Calculated properties

DFT (PBEsol) predicts that MgAg2SnS4 (space group No. 111) has a computed E_gap of 0.40 eV. MVS predicts that In2Al2PSb3 (space group No. 160) (-1% biaxial strain in the (0001) plane) has a computed E_gap of 0.40 eV.